Simulation summary

Compound, Case, Functional, Remark, Result
"OH-terminated SiO2(101) (α-cristobalite, single silanols, 4.9 OH nm⁻²)", "etch step (*O)3Ti(OH) + HF(g) + H2O(g) → (*O)3TiF + H2O(g) + H2O(g) (HF replacing OH, with H2O as the proton's relay; Ti in place of the reacting Si atom), 1.63 nm² cell", HSE06-D3(BJ)//r²SCAN+rVV10, r2SCAN+rVV10 missed its lab check on barriers; a barrierless path may exist; a higher saddle may lie on the way; the saddle covers only a later part of the step; the saddle covers only part of the step, reverse activation energy relative to the adsorbed products 0.19 eV
monoclinic HfO2(001) with a bridging hydroxyl coverage of 7.6 OH/nm², "reaction O-H* + TaCl5 → O-TaCl4* + HCl (first ligand exchange), 1.06 nm² cell", RPBE//r²SCAN+rVV10, r2SCAN+rVV10 missed its lab check on barriers; a lower path may exist; other bonds change too, reverse activation energy from the adsorbed products 0.60 eV
a regular Si-O bond near the interface of amorphous SiO2 on amorphous InGaZnO4, "0.1 Å into the amorphous InGaZnO4 from interface 2, total charge 0, reaction: Si-O + H2 → Si-H + H-O", RPBE, "one path at one site in one model; an end point may not be fully relaxed; more than one step, with one saddle converged; the path dips below its end; the products have a lower arrangement; not checked against measurements", reverse barrier 0.60 eV
fluorine-terminated m-ZrO2(-111) with a F surface density of 18.0 nm⁻², "etch step *ZrF5 + *O + HF(g) + H2O(g) → *ZrF5-F + *O-H + H2O(g) (HF splitting its H-F bond over ZrF5 and O, with H2O as the proton's relay), 1.33 nm² cell", r²SCAN+rVV10, "not checked against measurements; a barrierless path may exist; a higher saddle may lie on the way; other bonds change too; the product is barely a minimum; the product isn't quite the equation's; the saddle covers only a later part of the step; the saddle covers only part of the step; the saddle may be that of another motion; the surface is metastable, as it has a lower form", reverse activation energy from the adsorbed products 0.03 eV